formula & symmetry & system & method & remark & result \\
\hline
BIr$_{6}$Ti$_{2}$ & #123 & neutral Ir$_{Ti}$ defect, vs. pure elements, 36 atoms/cell & r2SCAN+SOC & doubtful: it includes the strain energy of another functional's geometry & formation energy E$_{f}$ 4.83 eV \\
N$_{2}$TeZr$_{2}$ & #194 & - & PBEsol & - & formation energy from the elements -1.54 eV atom⁻¹ \\
AlRh$_{8}$ & #139 & - & r²SCAN & - & N(E) within ~0.4 eV of E$_{F}$ 1.336 states/eV per atom \\
Fe2Ir & C2/m & - & r2SCAN+rVV10 & - & N(E) within ~0.2 eV of E$_{F}$ 0.682 states/eV per atom; spin polarization near the Fermi level -23.75 %; largest on-site spin moment 3.031 Bohr magnetons \\